First-principles data

Formula  Symmetry  System  Method  Cell volume per atom [A^3/atom]
Al4SbAs3  P-43m  +1.5% biaxial strain in the (001) plane  GFN1-xTB (tight binding)  22.8